Formula, Symmetry, Case, Method, Remark, Result
C₂GeSi₂Sn, P3m1, under uniaxial strain of +0.8% in the [11-20] direction, DFT (PBE), -, D(E) averaged from about 0.4 eV below to about 0.4 eV above E_F 0.120 states/eV per atom
Al₂GaIn₂P₅, R3m, under uniaxial strain of +3.6% in the [1-100] direction, GFN1-xTB (tight binding), -, strain energy E_s 8.003 meV per atom; uniaxial tensile stress (negative in compression) 3.087 GPa
L12 TiAl3, Pm-3m, -, DFT (PBEsol), -, volume per atom 15.4 Å^3/atom
ThMoB4, Cmmm, -, r2SCAN+rVV10, doubtful: it includes the strain energy of another functional's geometry, formation energy per atom -0.61 eV per atom